DFT results

With LDA, we obtain for the (100) surface of C54 TiGe2 (space group Fddd) (6.2 Å film) an electron work function of 4.28 eV.
Calculations on a (11$\bar{2}$0)-oriented surface of NaMoO$_{2}$ (space group R$\bar{3}$m) (7.1 Å film) with r2SCAN yield an electron work function of 2.36 eV.
With PW91, we obtain for a (0001)-oriented surface of Pt$_{2}$Sn$_{3}$ (space group P6$_{3}$/mmc) (19.5 Å film) an electron work function of 3.91 eV.
With PBE, we obtain for the (100) surface of NbW2Si6 (space group C2/m) (8.0 Å film) an electron work function of 4.33 eV.
With LDA, we obtain for a (001)-oriented surface of frohbergite (iron ditelluride) (11.5 Å film) (remark: doubtful) an electron work function of 5.06 eV.
Calculations on a (010)-oriented surface of CoNiSi$_{2}$ (space group Pmc2$_{1}$) (11.6 Å film) with PBE yield an electron work function of 4.17 eV.
With rev-vdW-DF2, we obtain for a 2D sheet of CuSnO$_{2}$ (space group P4mm) (4 layers) (remark: doubtful) an electron work function of 5.27 eV.
Calculations on a (101)-oriented surface of copper(II) oxide (space group P4$_{2}$/mmc) (10.1 Å film) with PBEsol yield an electron work function of 5.51 eV. In the lab, CuO (C2/c) shows a work function of 5.34 eV (photoelectric threshold of semiconductor, surface possibly not fully clean).